According to r²SCAN, Mn$_{4}$O$_{10}$Si (P-42$_{1}$m, tetragonal) has a magnetic moment of 0.00 μ_B/atom. At the r²SCAN level, LiNbO3-type FeInO3 (R3c) shows a magnetic moment of 0.00 μ_B/atom. At the r²SCAN+rVV10 level, CuWNO6 (P1) shows a magnetic moment of 0.00 μ_B/atom. According to r²SCAN, LaNbSn$_{2}$ (C2/m, monoclinic) has a magnetic moment of 0.00 μ_B/atom. At the r²SCAN level, Be$_{2}$Co$_{2}$H (P4/mmm, tetragonal) shows a magnetic moment of 0.00 μ_B/atom. At the r²SCAN+rVV10 level, AsFZr (P4/nmm, tetragonal) shows a magnetic moment of 0.00 μ_B/atom. According to r²SCAN+rVV10, PtS$_{6}$SbV (P2/m, monoclinic) has a magnetic moment of 0.00 μ_B/atom. At the r²SCAN+U level, PtVO2 (Cmc21) (remark: the magnetic order is undecided) shows a magnetic moment of 0.27 μ_B/atom. At the r²SCANh level, NaTlTa2O6 (Pnma) shows a magnetic moment of 0.00 μ_B/atom. According to r²SCAN, NO$_{2}$SiY (Pnma, orthorhombic) has a magnetic moment of 0.00 μ_B/atom. At the r²SCAN level, MoN$_{4}$Sc$_{2}$ (Pnma, orthorhombic) shows a magnetic moment of 0.00 μ_B/atom. At the r²SCAN+U level, Ga$_{3}$O$_{6}$Ti (Cm, monoclinic) shows a magnetic moment of 0.00 μ_B/atom.